Relaxed structures from a DFT study of interstitial H in amorphous In-Sn-Zn oxide (In:Sn:Zn = 4:1:1)

They can include metastable forms and reference structures, such as a clean host or a free molecule. Learned potentials proposed many of the starting structures, and made any amorphous part.

A periodic cell (HIn40O90Sn10Zn10, charge -1), relaxed in r2SCAN:
151
Lattice="12.444 0 0 0 12.444 0 0 0 12.444" pbc="T T T"
O 6.071 7.202 0.239
In 3.768 11.502 0.217
O 10.232 8.8 0.295
In 0.38 1.828 0.452
In 7.062 3.023 0.758
O 0.628 6.797 0.824
O 3.649 9.516 0.765
In 11.517 10.598 0.814
In 1.534 4.915 1.013
In 4.838 5.542 1.003
O 11.305 0.284 1.121
Zn 10.464 3.839 1.128
O 9.918 5.688 1.145
In 7.947 6.346 1.087
O 7.087 10.512 1.057
In 2.095 8.215 1.224
O 8.986 2.607 1.397
In 5.529 8.865 1.372
Zn 8.787 9.58 1.576
O 12.323 3.565 1.67
O 0.734 9.826 1.728
In 3.904 1.718 1.822
O 3.493 3.891 1.798
O 1.787 1.137 1.922
O 6.708 4.84 1.994
O 3.847 7.078 1.984
O 4.705 11.924 1.996
In 6.767 12.422 2.025
O 5.986 1.935 2.122
O 7.678 8.088 2.239
O 10.237 10.372 2.599
O 8.653 0.255 2.927
Zn 10.65 12.374 3.038
Zn 8.73 2.236 3.246
O 1.375 5.227 3.151
O 1.965 8.175 3.443
O 5.455 9.202 3.477
O 2.511 11.117 3.704
Sn 1.754 0.56 3.844
O 10.546 2.69 3.832
In 12.267 3.821 3.755
Sn 0.911 9.859 3.801
O 12.432 11.816 3.816
O 3.731 1.138 3.905
In 3.036 4.178 3.925
H 9.915 7.441 3.979
O 5.635 6.526 4.127
In 3.836 7.558 4.095
Zn 10.185 9.105 4.149
In 4.536 11.082 4.078
O 8.11 6.087 4.152
Sn 7.064 7.977 4.203
O 6.371 12.258 4.232
O 4.951 3.669 4.442
Sn 6.625 4.747 4.375
Zn 0.811 6.721 4.413
O 12.02 8.398 4.381
O 1.506 2.681 4.495
O 7.53 2.897 4.605
O 8.241 9.551 4.702
In 8.329 11.653 4.824
In 5.537 1.711 4.895
O 10.167 0.197 5.114
O 11.832 5.378 5.102
O 3.043 5.859 5.189
In 9.838 5.976 5.264
O 3.723 9.095 5.541
In 10.094 2.194 5.813
O 1.347 0.351 5.87
O 0.867 10.079 5.918
In 11.831 11.636 6.034
O 10.451 10 6.089
O 6.587 8.158 6.236
O 4.648 11.61 6.184
O 9.63 4.209 6.442
O 11.954 2.574 6.531
O 6.86 5.027 6.454
O 1.176 7.167 6.489
O 3.416 1.961 6.647
Sn 1.445 2.298 6.632
In 11.758 8.414 6.618
Zn 5.174 9.507 6.678
O 9.742 7.522 6.782
O 6.14 1.798 6.92
O 8.016 11.439 6.936
In 2.262 8.904 7.045
Zn 11.759 4.468 7.137
Sn 2.628 5.79 7.185
In 8.409 9.237 7.17
O 1.424 4.181 7.326
In 2.964 12.279 7.255
In 7.803 3.408 7.371
O 8.937 1.633 7.5
O 4.342 4.829 7.573
In 5.824 6.486 7.579
In 6.13 12.252 7.733
O 3.743 7.426 7.892
O 11.246 12.294 7.933
In 4.589 2.845 8.145
O 11.448 6.022 8.206
O 5.883 10.209 8.279
O 1.487 1.099 8.413
O 2.638 10.456 8.386
O 0.33 8.836 8.471
Sn 9.283 12.265 8.454
O 7.66 7.631 8.62
In 9.492 6.595 8.711
O 4.321 0.316 8.902
O 9.471 10.258 8.905
O 8.752 4.654 9.125
O 6.494 3.08 9.197
O 11.918 3.225 9.239
O 1.94 5.856 9.259
In 11.982 1.131 9.409
In 0.144 7.038 9.645
O 7.457 12.358 9.565
O 5.707 5.992 9.703
In 4.385 10.428 9.707
O 3.202 2.986 9.787
In 1.251 4.008 9.964
O 9.911 0.988 10.071
In 1.152 10.02 10.073
In 2.72 0.932 10.308
Zn 7.577 1.7 10.267
In 3.43 6.956 10.341
O 10.537 7.728 10.265
In 10.331 3.91 10.437
Sn 7.019 4.641 10.44
O 4.737 8.519 10.462
In 6.69 7.744 10.591
Sn 9.95 9.6 10.765
O 1.644 8.129 10.859
O 2.67 11.249 10.885
O 11.803 5.422 11.015
O 7.892 9.37 11.038
O 0.739 0.847 11.074
O 11.833 10.381 11.118
O 8.249 3.228 11.297
O 5.411 11.223 11.345
O 8.056 6.133 11.357
Sn 7.355 11.267 11.524
Zn 3.71 3.502 11.629
O 5.653 4.007 11.941
O 9.389 11.299 11.896
O 10.966 2.665 11.987
O 1.633 3.422 11.96
O 3.293 5.573 11.95
O 3.748 1.251 12.19
O 7.49 0.745 12.317
In 9.692 1.002 12.323
In 11.153 6.891 12.439

A periodic cell (HIn40O90Sn10Zn10, charge -1), relaxed in HSE06:
151
Lattice="12.444 0 0 0 12.444 0 0 0 12.444" pbc="T T T"
O 10.307 8.819 0.268
In 3.738 11.403 0.261
O 6.048 7.367 0.361
In 0.363 1.87 0.476
O 3.636 9.387 0.723
In 7.05 3.057 0.759
O 0.631 6.788 0.81
In 11.559 10.615 0.787
In 4.855 5.661 0.997
O 7.257 10.546 1.043
O 11.3 0.287 1.101
Zn 10.439 3.861 1.135
In 1.556 4.948 1.126
O 9.897 5.715 1.08
In 7.929 6.397 1.104
In 2.079 8.183 1.314
O 8.961 2.61 1.395
In 5.619 9.159 1.373
Zn 8.887 9.553 1.562
O 12.305 3.588 1.698
O 0.75 9.838 1.735
In 3.811 1.848 1.753
O 3.458 3.941 1.823
O 1.746 1.178 1.944
O 5.898 1.854 1.945
O 6.695 4.864 1.938
O 4.89 11.458 2.005
In 6.761 12.409 2.044
O 3.55 6.793 2.079
O 7.801 8.098 2.307
O 10.299 10.371 2.605
O 8.637 0.237 2.942
Zn 10.644 12.355 3.032
Zn 8.737 2.219 3.248
O 1.312 5.219 3.244
O 1.97 8.223 3.505
O 5.462 9.109 3.487
O 2.517 11.12 3.7
Sn 1.787 0.562 3.845
O 3.779 1.067 3.775
In 12.262 3.782 3.799
Sn 0.898 9.891 3.801
O 0.005 11.842 3.826
O 10.531 2.691 3.864
In 3.03 4.245 3.947
O 5.639 6.485 4.045
H 9.876 7.439 4.046
In 3.848 7.546 4.081
In 4.542 11.022 4.116
O 8.086 6.041 4.199
Sn 7.072 7.931 4.21
Zn 10.16 9.119 4.165
O 6.365 12.263 4.255
O 4.918 3.633 4.419
Sn 6.591 4.716 4.396
Zn 0.763 6.744 4.433
O 12.013 8.423 4.37
O 1.544 2.662 4.49
O 7.458 2.872 4.539
O 8.189 9.54 4.786
In 8.315 11.655 4.847
In 5.474 1.68 4.926
O 10.152 0.2 5.115
O 11.777 5.359 5.112
O 3.113 5.887 5.225
In 9.81 5.965 5.303
O 3.754 9.101 5.541
In 10.099 2.186 5.84
O 1.377 0.35 5.865
O 0.858 10.095 5.907
In 11.828 11.659 6.022
O 10.45 10.026 6.073
O 6.551 8.062 6.241
O 4.635 11.651 6.184
O 9.574 4.181 6.444
O 11.968 2.564 6.51
O 6.8 4.964 6.461
O 1.166 7.168 6.483
Sn 1.457 2.283 6.627
In 11.758 8.46 6.584
O 3.428 1.95 6.652
Zn 5.194 9.45 6.71
O 9.779 7.535 6.796
O 6.122 1.794 6.935
In 2.259 8.906 7.003
O 8.025 11.442 6.957
Zn 11.803 4.486 7.085
O 1.423 4.195 7.169
Sn 2.613 5.783 7.185
In 8.44 9.245 7.172
In 2.969 12.275 7.287
In 7.786 3.389 7.391
O 8.92 1.627 7.497
O 4.311 4.824 7.617
In 5.803 6.448 7.567
In 6.133 12.251 7.725
O 3.698 7.415 7.897
O 11.245 12.325 7.912
In 4.574 2.848 8.155
O 11.412 5.963 8.231
O 5.866 10.235 8.274
O 1.51 1.084 8.408
O 0.299 8.845 8.428
O 2.649 10.431 8.365
Sn 9.291 12.283 8.468
O 7.713 7.695 8.625
In 9.495 6.618 8.72
O 4.326 0.294 8.942
O 9.507 10.284 8.904
O 6.484 3.095 9.206
O 11.948 3.203 9.246
O 8.761 4.682 9.158
O 1.91 5.798 9.239
In 12.018 1.119 9.398
In 0.134 7.033 9.573
O 7.464 12.362 9.561
O 5.775 6.012 9.656
In 4.397 10.46 9.724
O 3.181 2.968 9.806
In 1.162 10.005 10.024
O 9.953 1.01 10.054
In 1.162 4.05 10.108
Zn 7.5 1.701 10.312
In 3.388 7.021 10.259
O 10.56 7.727 10.271
In 2.741 0.93 10.366
In 10.334 3.879 10.402
Sn 7.035 4.663 10.442
O 4.75 8.518 10.374
In 6.684 7.781 10.594
Sn 9.989 9.611 10.748
O 1.605 8.106 10.75
O 2.667 11.217 10.874
O 11.818 5.396 10.986
O 7.935 9.374 11.027
O 0.759 0.945 11.084
O 11.872 10.395 11.092
O 8.234 3.251 11.302
O 7.959 6.184 11.399
O 5.45 11.103 11.423
Zn 3.738 3.788 11.466
Sn 7.403 11.267 11.501
O 9.436 11.315 11.832
O 5.656 4.051 11.923
O 3.377 5.689 11.878
O 10.957 2.691 11.995
O 1.695 3.493 12.041
O 7.526 0.741 12.253
O 3.7 1.025 12.281
In 9.702 1.011 12.294
In 11.174 6.882 12.405

A periodic cell (HIn40O90Sn10Zn10, charge -1), relaxed in r2SCAN:
151
Lattice="12.444 0 0 0 12.444 0 0 0 12.444" pbc="T T T"
In 3.736 11.483 0.214
O 5.964 7.317 0.28
O 10.24 8.803 0.308
In 0.369 1.869 0.42
O 0.585 6.781 0.829
O 3.652 9.515 0.85
In 11.526 10.58 0.795
O 9.797 5.727 0.947
O 11.341 0.251 1.039
In 7.329 3.231 1.013
In 1.52 4.912 1.048
In 7.868 6.496 0.995
In 4.805 5.6 1.063
In 2.081 8.17 1.143
O 7.196 10.591 1.074
Zn 10.306 3.822 1.272
In 5.627 9.069 1.371
O 12.28 3.574 1.599
O 0.823 9.874 1.621
In 3.929 1.77 1.736
Zn 8.859 9.621 1.67
O 3.469 3.914 1.802
In 6.869 0.112 1.945
O 1.802 1.205 1.899
O 4.819 11.945 1.928
O 5.994 2.02 2.07
O 6.691 5.058 2.088
O 3.617 6.969 2.073
O 7.679 8.167 2.236
H 10.112 5.543 2.665
O 10.367 10.345 2.665
O 8.746 0.411 2.866
Zn 8.909 2.479 3.041
Zn 10.76 0.157 3.059
O 1.319 5.174 3.179
O 10.216 4.802 3.294
O 1.68 8.13 3.49
O 5.443 9.292 3.474
Sn 1.05 10.008 3.642
O 2.621 11.211 3.627
In 12.169 3.804 3.694
O 0.075 11.865 3.73
Sn 1.803 0.644 3.829
O 10.757 2.201 3.761
O 3.793 1.231 3.85
In 3.029 4.154 3.929
In 4.642 11.226 3.998
In 3.698 7.542 4.101
O 5.601 6.63 4.167
Sn 7.023 8.082 4.224
O 6.462 12.37 4.178
O 8.172 6.355 4.308
Zn 10.286 9.197 4.282
O 5.01 3.798 4.406
Sn 6.699 4.911 4.382
O 1.456 2.647 4.533
O 7.627 3.049 4.452
Zn 0.678 6.583 4.506
O 11.27 7.546 4.618
O 8.325 9.581 4.587
In 5.693 1.868 4.732
In 8.362 11.68 4.761
O 10.22 0.033 5.182
O 3 5.818 5.199
In 9.985 5.83 5.232
O 11.996 5.012 5.399
O 3.609 9.064 5.521
O 0.699 9.847 5.637
In 10.165 2.073 5.799
O 1.384 0.252 5.857
In 11.854 11.479 6.071
O 4.692 11.579 6.12
O 6.542 8.284 6.231
O 10.483 9.831 6.195
O 9.661 4.053 6.443
O 6.88 5.036 6.481
O 1.132 7.089 6.498
O 3.412 1.946 6.616
Sn 1.437 2.245 6.62
Zn 5.08 9.551 6.634
In 11.582 8.077 6.741
O 6.162 1.837 6.838
O 9.491 7.403 6.797
O 11.921 2.259 6.857
O 8.013 11.397 6.892
In 2.142 8.867 6.994
Sn 2.585 5.738 7.191
In 8.323 9.2 7.197
In 3.026 12.276 7.216
Zn 11.722 4.346 7.292
O 8.922 1.539 7.439
In 7.825 3.372 7.377
O 1.432 4.072 7.461
O 4.324 4.809 7.545
In 5.782 6.485 7.585
In 6.164 12.272 7.668
O 3.69 7.392 7.878
O 11.273 12.092 7.983
In 4.59 2.831 8.104
O 11.395 6.14 8.117
O 5.849 10.24 8.247
O 2.592 10.448 8.296
O 1.549 1.065 8.404
O 0.321 8.808 8.43
Sn 9.281 12.209 8.427
O 7.505 7.596 8.639
In 9.365 6.558 8.723
O 4.35 0.3 8.877
O 9.373 10.206 8.916
O 8.697 4.619 9.145
In 11.983 1.213 9.167
O 6.457 3.042 9.233
O 11.834 3.325 9.281
O 1.895 5.845 9.264
O 7.466 12.364 9.569
O 5.582 5.955 9.739
In 0.114 7.015 9.653
In 4.364 10.481 9.667
O 3.247 2.988 9.801
In 1.263 3.962 9.943
O 9.975 0.991 9.974
In 1.131 10.009 10.023
O 10.479 7.688 10.244
In 2.687 0.946 10.303
In 3.405 6.953 10.292
Zn 7.457 1.694 10.378
O 4.648 8.561 10.421
In 10.251 3.919 10.535
Sn 6.925 4.623 10.487
In 6.571 7.766 10.579
Sn 9.93 9.547 10.75
O 2.635 11.25 10.847
O 1.605 8.126 10.873
O 0.655 1.017 10.969
O 11.759 5.426 10.995
O 7.862 9.321 11.074
O 11.824 10.324 11.096
O 7.929 6.185 11.307
O 8.219 3.26 11.36
O 5.411 11.151 11.377
Sn 7.36 11.238 11.489
Zn 3.751 3.645 11.586
O 9.407 11.23 11.827
O 1.665 3.461 11.953
O 3.303 5.634 11.959
In 9.815 0.83 12.098
O 10.76 2.676 12.147
O 5.691 4.032 12.084
O 3.713 1.153 12.168
O 7.617 0.722 12.278
In 11.15 6.904 12.397

A periodic cell (HIn40O90Sn10Zn10, charge -1), relaxed in HSE06:
151
Lattice="12.444 0 0 0 12.444 0 0 0 12.444" pbc="T T T"
In 3.756 11.434 0.209
O 5.967 7.353 0.314
O 10.27 8.811 0.286
In 0.369 1.877 0.416
O 0.618 6.791 0.794
In 11.549 10.576 0.785
O 3.659 9.478 0.864
O 11.342 0.241 1.017
In 7.321 3.25 1.02
In 1.506 4.909 1.049
O 9.803 5.766 0.974
In 7.861 6.498 1.018
In 4.808 5.627 1.06
O 7.217 10.59 1.063
Zn 10.294 3.838 1.25
In 2.09 8.158 1.262
In 5.648 9.102 1.4
O 12.271 3.572 1.591
O 0.827 9.874 1.647
In 3.909 1.782 1.712
Zn 8.877 9.618 1.669
O 3.453 3.924 1.787
In 6.869 0.115 1.935
O 1.785 1.245 1.92
O 4.855 11.877 1.925
O 5.972 2 1.982
O 6.668 5.076 2.092
O 3.606 6.926 2.129
O 7.701 8.162 2.258
O 10.399 10.335 2.648
H 10.116 5.536 2.65
O 8.732 0.399 2.875
Zn 10.754 0.145 3.052
Zn 8.886 2.471 3.071
O 1.296 5.169 3.173
O 10.22 4.812 3.294
O 1.689 8.157 3.513
O 5.464 9.301 3.494
O 2.634 11.233 3.638
In 12.155 3.795 3.686
Sn 1.068 10.042 3.654
O 0.092 11.885 3.732
Sn 1.813 0.661 3.834
O 3.801 1.237 3.82
O 10.743 2.205 3.779
In 3.013 4.164 3.906
In 4.658 11.244 3.99
In 3.702 7.521 4.141
O 5.609 6.647 4.208
Sn 7.036 8.089 4.239
O 6.458 12.406 4.187
O 8.155 6.347 4.34
Zn 10.283 9.199 4.285
O 7.574 3.062 4.445
O 4.988 3.805 4.392
Sn 6.675 4.919 4.402
O 1.465 2.652 4.54
Zn 0.664 6.573 4.519
O 11.259 7.538 4.638
O 8.326 9.605 4.555
In 5.666 1.882 4.757
In 8.346 11.689 4.771
O 10.211 0.029 5.18
O 2.985 5.8 5.203
In 9.979 5.82 5.226
O 11.981 5.001 5.386
O 3.601 9.037 5.541
O 0.701 9.868 5.626
In 10.185 2.062 5.817
O 1.395 0.262 5.856
In 11.839 11.473 6.068
O 4.683 11.579 6.112
O 6.57 8.31 6.236
O 10.489 9.828 6.192
O 9.64 4.041 6.424
O 6.853 5.022 6.497
O 1.135 7.079 6.507
O 3.413 1.937 6.634
Sn 1.445 2.237 6.62
Zn 5.085 9.554 6.622
In 11.566 8.073 6.741
O 9.488 7.413 6.812
O 6.15 1.829 6.85
O 11.936 2.281 6.852
O 8.009 11.399 6.898
In 2.122 8.861 6.988
Sn 2.588 5.731 7.194
In 8.322 9.203 7.224
In 3.025 12.27 7.22
Zn 11.739 4.349 7.278
O 8.917 1.544 7.434
In 7.827 3.374 7.381
O 1.448 4.061 7.453
O 4.314 4.801 7.56
In 5.781 6.47 7.617
In 6.156 12.267 7.67
O 3.689 7.368 7.878
O 11.26 12.126 7.955
In 4.595 2.834 8.105
O 11.386 6.132 8.108
O 5.832 10.255 8.243
O 2.588 10.437 8.281
O 1.549 1.068 8.41
O 0.303 8.808 8.399
Sn 9.277 12.221 8.424
In 9.366 6.568 8.727
O 7.502 7.592 8.65
O 4.338 0.277 8.88
O 9.379 10.226 8.914
In 11.994 1.204 9.177
O 6.468 3.056 9.227
O 8.717 4.635 9.162
O 11.853 3.313 9.3
O 1.89 5.816 9.262
In 0.104 6.998 9.628
O 7.471 12.367 9.562
O 5.613 5.944 9.739
In 4.362 10.467 9.663
O 3.266 2.959 9.813
In 1.291 3.925 9.912
O 9.996 0.972 9.967
In 1.127 9.993 9.998
O 10.477 7.711 10.213
In 2.699 0.919 10.315
In 3.374 6.974 10.279
Zn 7.435 1.693 10.388
O 4.657 8.541 10.39
In 10.264 3.917 10.531
Sn 6.945 4.624 10.493
In 6.572 7.76 10.598
Sn 9.941 9.555 10.739
O 1.582 8.107 10.779
O 2.64 11.214 10.836
O 0.674 1.036 10.972
O 11.703 5.455 10.992
O 7.874 9.321 11.053
O 11.836 10.325 11.083
O 7.906 6.185 11.342
O 8.217 3.259 11.354
O 5.427 11.122 11.368
Zn 3.758 3.735 11.547
Sn 7.372 11.226 11.48
O 9.412 11.224 11.804
O 1.664 3.495 11.937
O 3.332 5.676 11.95
In 9.82 0.82 12.081
O 10.752 2.668 12.136
O 5.698 4.056 12.078
O 3.673 1.067 12.196
O 7.634 0.696 12.26
In 11.158 6.914 12.404

A periodic cell (In40O90Sn10Zn10), relaxed in r2SCAN:
150
Lattice="12.444 0 0 0 12.444 0 0 0 12.444" pbc="T T T"
In 3.72 11.423 0.232
In 0.408 1.854 0.439
O 5.926 7.3 0.355
O 10.277 8.841 0.365
O 9.849 5.69 0.518
In 11.546 10.655 0.805
In 7.122 3.084 0.917
O 0.623 6.781 0.858
O 3.64 9.481 0.94
In 7.961 6.425 0.973
O 11.361 0.318 1.086
In 1.655 4.941 1.077
In 4.848 5.58 1.106
O 7.232 10.622 1.135
Zn 10.703 4.165 1.251
In 2.079 8.157 1.318
In 5.657 9.085 1.409
O 0.068 3.558 1.616
In 3.91 1.744 1.739
Zn 8.837 9.604 1.749
O 0.788 9.874 1.711
O 8.647 1.688 1.757
In 6.931 0.169 1.926
O 3.534 3.898 1.864
O 4.893 11.911 1.912
O 1.841 1.173 1.964
O 6.839 4.919 1.987
O 5.929 2.018 2.21
O 3.599 6.878 2.155
O 7.687 8.065 2.192
O 10.33 10.564 2.604
Zn 10.918 0.239 3.064
O 10.182 4.547 3.113
Zn 9.182 2.876 3.218
O 1.371 5.192 3.221
O 5.438 9.26 3.515
O 1.684 8.124 3.559
In 12.299 3.734 3.698
Sn 1.097 10.02 3.721
O 2.684 11.188 3.692
O 10.969 2.118 3.8
O 0.137 11.884 3.807
Sn 1.903 0.636 3.896
O 3.926 1.102 3.901
In 3.094 4.203 3.974
In 4.749 11.288 3.962
O 5.649 6.58 4.111
In 3.75 7.558 4.14
Zn 10.355 9.211 4.07
O 6.816 12.34 4.089
Sn 7.057 8.048 4.231
O 8.367 9.531 4.172
O 8.19 6.317 4.411
O 7.686 3.082 4.486
O 5.05 3.768 4.495
Sn 6.71 4.898 4.535
O 1.588 2.634 4.581
Zn 0.723 6.575 4.591
In 5.835 1.836 4.676
O 11.192 7.56 4.652
In 10.082 5.7 4.92
O 10.077 0.146 4.973
In 8.5 11.341 5.069
O 3.016 5.864 5.24
O 12.016 5 5.333
O 3.541 9.056 5.553
O 0.643 9.85 5.686
In 10.145 2.075 5.809
O 10.435 10.108 5.837
O 1.407 0.241 5.896
In 11.854 11.632 5.994
O 4.781 11.579 6.099
O 6.535 8.352 6.195
O 9.655 4.068 6.376
O 6.861 5.042 6.602
O 1.054 7.061 6.575
Zn 5.036 9.559 6.586
O 3.404 1.882 6.688
Sn 1.439 2.228 6.687
In 11.382 8.337 6.691
O 6.178 1.842 6.825
O 11.917 2.251 6.821
In 2.066 8.836 7.005
O 9.386 7.897 7.126
O 7.983 11.377 7.059
Sn 2.528 5.728 7.214
In 3.041 12.232 7.226
Zn 11.668 4.35 7.263
In 7.862 3.381 7.438
O 1.36 4.076 7.442
O 8.933 1.552 7.485
O 4.263 4.775 7.514
In 5.65 6.425 7.701
In 7.879 9.251 7.715
In 6.148 12.305 7.702
O 3.647 7.37 7.901
O 11.209 12.152 7.94
O 11.245 6.125 8.031
In 4.589 2.837 8.096
O 5.876 10.17 8.25
O 2.603 10.409 8.283
O 1.506 1.006 8.439
O 0.188 8.908 8.361
Sn 9.267 12.265 8.556
In 9.294 6.598 8.736
O 7.287 7.468 8.757
O 4.354 0.188 8.905
O 9.345 10.28 9.05
In 11.946 1.199 9.242
O 6.449 3.026 9.246
O 8.684 4.622 9.213
O 11.756 3.297 9.298
O 1.855 5.817 9.251
In 0.049 7.03 9.459
O 7.407 12.359 9.575
In 4.333 10.439 9.673
O 3.212 2.958 9.765
O 5.426 5.863 9.831
In 1.142 4.001 10.013
In 1.072 10.031 9.997
O 9.944 1.014 10.107
In 2.671 0.935 10.324
In 3.28 6.948 10.336
O 10.461 7.716 10.278
Zn 7.346 1.678 10.418
O 4.551 8.524 10.434
Sn 6.87 4.609 10.505
In 10.247 4.002 10.63
In 6.439 7.728 10.713
O 1.468 8.111 10.739
O 2.604 11.218 10.85
O 11.886 5.445 10.901
Sn 9.91 9.584 10.851
O 0.651 0.999 11.009
O 7.827 9.295 11.087
O 11.8 10.386 11.121
O 7.818 6.184 11.302
O 5.386 10.968 11.423
O 8.146 3.258 11.469
Zn 3.708 3.72 11.489
Sn 7.323 11.22 11.507
O 9.347 11.319 11.901
O 1.717 3.451 11.955
O 3.275 5.665 12.035
O 5.586 3.979 12.064
O 7.331 0.713 12.192
O 3.695 1.059 12.198
O 10.771 2.786 12.244
In 9.683 0.983 12.306
In 11.281 6.997 12.291
